Simulation summary

We ran PBEsol on CrNiP (P-62m) and found that its energy of formation is -0.6 eV/atom.
When WRh3Al4 (Pmmm) is calculated with PBEsol, the energy of formation is -0.7 eV/atom.
When Ru2PdSi2 (P4/mbm) is calculated with GAM, the energy of formation is -0.9 eV/atom.
When AlSnS2 (I4/mcm) is calculated with HSE06, the energy of formation is -0.8 eV/atom.